We ran r2SCAN+rVV10 on I4mm Pb2ZrTiO6(110) [perovskite (100)] on Pm-3m BaZrO3(100) and found that its W_sep is 2.84 J/m², its shortest nearest-neighbor distance across the interface is 1.94 angstrom and its interfacial dipole energy is 1.75 eV.

We ran r2SCAN+rVV10 on α-Zn2SiO4 (12-3-1)/rhombohedral SnSb2Te4 (0001), fit 2 and found that its W_sep is 0.437 J/m², its shortest nearest-neighbor distance across the interface is 2.57 angstrom and its interfacial dipole energy is 0.922 eV.

We ran r2SCAN+rVV10 on fcc aluminum (111)/trigonal titanium ditelluride (0001) and found that its W_sep is 0.602 J/m², its shortest nearest-neighbor distance across the interface is 2.85 angstrom and its work function of the film minus that of the substrate is -0.868 eV.

When a film of cubic HoTl (110) on cubic potassium bromide (110) is calculated with r2SCAN+rVV10 with HSE06 band edges (remark: this method failed a lab check: a barrier's change between two metals on one substrate; 4f levels left out), the Schottky barrier height for electrons is 0.905 eV and the Schottky barrier height for holes is 4.61 eV.

When monoclinic molybdenum dioxide (10-1)/zinc-blende zinc telluride (110) is calculated with r2SCAN+rVV10 (remark: this method failed a lab check: work of separation), the W_sep is 0.496 J/m².

When tetragonal AgYTe2 (100) deposited on tetragonal HgCdTe2 (001) [zincblende (100)] is calculated with r2SCAN+rVV10 with HSE06 band edges, the hole barrier from the film into the substrate is -0.364 eV and the electron barrier from the substrate into the film is 0.641 eV.

When cubic vanadium nitride (100)/orthorhombic bismuth indate (010), fit 3 is calculated with r2SCAN+rVV10 (remark: this method failed a lab check: work of separation), the W_sep is 1.52 J/m².

When CsCl-type NdHg (100)/rock-salt potassium fluoride (100) is calculated with r2SCAN+rVV10 (remark: this method failed a lab check: work of separation), the W_sep is 0.705 J/m².